* molybdenum (Im3̄m), substitutional Cl-S pair (both on Mo sites), 108 sites, pair separation 3.09 Å, site-to-site distance 3.15 Å, zero shared host neighbours: r2SCAN (remark: this method missed its lab check on indium's pairs in Cu and Ag) binding energy Eb (positive values indicate an attractive interaction) 0.694 eV
* copper (Fm3̄m), substitutional-interstitial V-C pair (V on the Cu site), separated by 1.83 Å, 4 host atoms adjacent to both, 5 Cu around C, 108-site supercell: RPBE on rescaled r2SCAN geometries (remark: not checked against measurements) binding energy Eb (positive values indicate an attractive interaction) 1.068 eV
* ruthenium (P6₃/mmc), substitutional Ti-P pair (both on Ru sites), periodic simulation cell of 96 sites: RPBE on rescaled r2SCAN geometries (remark: the same calculation in r2SCAN missed its lab check on indium's pairs in Cu and Ag; the interaction reaches far, so further shells and periodic images may matter) Eb of the most stable configuration found (Eb > 0 for attraction) 0.198 eV